Computed values

Compound; Symmetry; Case; Method; Atomic volume [Å3/atom]
Al2 Bi1 Lu1 O6; P4/mmm, #123; -; r²SCAN; 10.2
PbCdSeTe; P-4m2; -; r²SCAN; 37.6
SrMg6Zn4; P-6m2; -; r²SCAN; 21.1
Al4 In2 Tb1 Y1; P4/mmm, #123; -; GGA-PBEsol; 20.4
Cd1 Pb1 Se2; P3m1, #156; -; GGA-PBEsol; 32.6
Co1 Fe1 Ga1 Ru1; P-42m, #111; -; MACE-MPA-0 (machine-learned potential); 12.8
Ba2 Pd1 S1; P4/mmm, #123; -; HSE; 33.6
LiO2Br; P42/ncm; -1.2% biaxial strain in the (001) plane; MACE-MPA-0+D3(BJ) (machine-learned potential); 13.6